Simulation summary

crystal  symmetry  functional  remark  top zone-centre optical mode [cm^-1]
Hg$_2$Zn$_4$S$_3$Te$_3$  No. 156  PET-OMAD-S (machine-learned potential)  without LO-TO splitting  316